DFT results

a stack of SiO2 on GaN(1-100), interface 1 by HISS (remark: one small model of the interface; the same calculation in HSE06 missed its lab check) -> valence band offset (VBM of GaN less that of amorphous SiO2) 1.15 eV, conduction band offset (CBM of amorphous SiO2 less that of GaN) 3.33 eV
a stack of HfO2/SiO2 on Si(110), interface 2, the first interface of SiO2 with HfO2 by HISS (remark: one small model of the interface; the same calculation in HSE06 missed its lab check) -> valence band offset (VBM of amorphous SiO2 less that of amorphous HfO2) -1.00 eV, conduction band offset (CBM of amorphous HfO2 less that of amorphous SiO2) -1.19 eV
a stack of GeO2 on Ge(111), interface 1 by HSE06 (remark: one small model of the interface; this method missed its lab check) -> valence band offset (VBM of Ge less that of amorphous GeO2) 3.30 eV, conduction band offset (CBM of amorphous GeO2 less that of Ge) 1.22 eV
stack of amorphous HfO2 on amorphous SiO2 (model 2), interface no. 2 by HSE06 (remark: one small model of the interface; this method missed its lab check) -> valence band offset (VBM of amorphous HfO2 less that of amorphous SiO2) 0.52 eV, conduction band offset (CBM of amorphous SiO2 less that of amorphous HfO2) 1.40 eV